Compound	Case	Theory	Average N–In bond length over 4 bonds to the defect N [Å]
bixbyite indium oxide	point defect N_{O}, defect charge -1, C1 point symmetry	HSE06 at r²SCAN's lattice	2.130